First-principles data

Ba2Pt6SiB in R-3m by DFT (r2SCAN) → C_abs/V of a small sphere in water (400–700 nm) 17 μm²/μm³, C_abs/V of a small sphere in water (700–1350 nm) 5.2 μm²/μm³
Co2VGe in Fm-3m by DFT (r2SCAN) → C_abs/V of a small sphere in water (400–700 nm) 4.8 μm²/μm³, C_abs/V of a small sphere in water (700–1350 nm) 3.1 μm²/μm³
ScMgZn4 in F-43m by DFT (r2SCAN) → C_abs/V of a small sphere in water (400–700 nm) 17 μm²/μm³, C_abs/V of a small sphere in water (700–1350 nm) 3.2 μm²/μm³
La2W2N5 in P4/mmm by DFT (r2SCAN) → C_abs/V of a small sphere in water (400–700 nm) 17 μm²/μm³, C_abs/V of a small sphere in water (700–1350 nm) 9.0 μm²/μm³